First-principles data

Formula & Space group & Case & Functional & Remark & Result \\
\hline
monoclinic HfO2 & P21/c & Mg on Hf's site next to interstitial Cu, charge +1 & r²SCAN & - & Hf Bader charge (one atom, 4.3 Å from the defect center) 2.67 e; O Bader charge (one atom, 5.4 Å from the defect center) -1.35 e; O Bader charge (one atom, 5.7 Å from the defect center) -1.34 e \\
slab model of the tetragonal Hf0.5Zr0.5O2 (112) surface (P42/nmc, free-standing, 8 cation layers) & - & indexed on a 3.6 × 3.6 × 5.2 Å cell, Hf and Zr in alternate planes, with 2 H2O taken up on each face per 37 Å² cell & r2SCAN+rVV10 & not checked against measurements; it may have no barrier to the lower form; sensitive to the arrangement of H; only metastable & vertical distance from cation layer 7 to cation layer 8, counted from the face where the vacuum level is higher 1.670 angstrom \\
bare m-ZrO2(-111) surface & - & ordered monolayer of the carboxylic acid C12H22O2 (R-COOH → RCOO* + H*, R = undec-10-enyl, H* on a surface anion), 4.51 molecules per nm², 2 per cell & BEEF-vdW on rev-vdW-DF2 geometries & this kind of calculation missed its lab check; such changes were mostly too negative & ΔΦ (vacuum level shift, no band bending) -0.91 eV \\
initially unpassivated, dimerized silicon (100) in the buckled p(2×2) structure, after adsorbing 13.5 sulfur atoms per nm² & - & 1.18 nm² cell & r2SCAN+rVV10 & a rebuilt layer, which a real surface needn't reach & mean Bader charge of added S bonded to 2 Si -1.33 e; mean S-Si bond length for added sulfur bonded to 2 Si 2.156 angstrom \\
the aqueous cleavage of the Hf-N bond of HfF3-NHHf(OH)3 (a cluster model of the oxidised surface of a nitride of Hf) by F⁻ & - & 3 further explicit waters, etchant at 1 mol/L, a path on which the metal first binds the new group & ωB97M-V/C-PCM//B3LYP-D4 & this method missed its lab check; the change with temperature is unreliable; the metal has fewer neighbors than in many solids, so may react far more easily than its film; the metal may hold too few waters; ωB97M-V's barriers on metals are below measured ones; forms with a further bridge, which can be much lower, were left out & log10 of the Eyring rate constant per bond (s⁻¹) at 80 °C and 1 M etchant -4.5 \\
α-cristobalite SiO2(101) with 4.9 single silanols per nm² & - & band of the O-H stretch of hydrogen-bonded OH bonded to Hf and Si (one mode per cell) at the reacting site after the step O-HfCl3* + H2 → O-HfHCl2* + HCl (earlier: HfCl4 binds at O-H and loses Cl as HCl), 1.6 nm² cell & r2SCAN+rVV10 & not checked against measurements; the product may have lower forms & IR intensity per cell with the field normal to the surface 0.6 km/mol \\
uncovered In0.5Ga0.5As(110) substrate & - & recoil ejection of In from the surface, kick 25° from the outward normal at a random open azimuth to the In atom, which has 3 In-As bonds to the surface and lies 0.71 Å below the highest atom, 1.46 nm² cell at 0 K, one trajectory after a recoil of 6.46 eV & r2SCAN molecular dynamics & - & kinetic energy of In along the surface normal at t = 19.12 fs 4.75 eV; kinetic energy of In along the surface normal at t = 37.14 fs 3.77 eV; kinetic energy of In along the surface normal at t = 57.15 fs 3.15 eV; kinetic energy of In along the surface normal at t = 82.14 fs 2.76 eV; kinetic energy of In along the surface normal at t = 104.88 fs 2.38 eV; kinetic energy of In along the surface normal at t = 129.34 fs 1.99 eV \\
non-centrosymmetric orthorhombic Pca21 ZrO2 co-substituted with N on 1.56% of the anion positions and H on 1.56% of the anion positions & - & stress-free, Zr32O62NH cell, single domain, axis 1 the long one and 3 along the polarization as counted from fluorite & GGA-PBEsol & not checked against measurements & piezoelectric stress constant e33 -1.37 C m⁻²; piezoelectric stress constant e31 -1.43 C m⁻²; piezoelectric stress constant e32 -1.72 C m⁻²; piezoelectric stress constant e15 -0.24 C m⁻²; piezoelectric stress constant e24 0.72 C m⁻² \\